Computed values

Task: estimate the optB88-vdW result for ordered BaZr<sub>0.5</sub>Ti<sub>0.5</sub>O<sub>3</sub> [Fm-3m] (remark: doubtful: it includes the strain energy of another functional's geometry).
Answer: ΔH<sub>f</sub> -3.7 eV atom⁻¹

Task: estimate the r2SCAN result for GaB<sub>2</sub>N<sub>2</sub>P [P3m1].
Answer: hole eff. mass (directional harmonic avg.) 0.363 m_e

Task: estimate the PET-OMat-S (machine-learned potential) result for La2FeCoO6 [C2/m].
Answer: atomic volume 12 Å³/atom

Q: What does PBE give for fluorite-type NiSi<sub>2</sub> (under uniaxial strain of -2% in the [001] direction)?
A: The mean density of states in a window of roughly ±0.2 eV centred on E<sub>F</sub> is 0.293 states/eV per atom and the average band velocity magnitude at E<sub>F</sub> is 6.524 10⁵ m/s.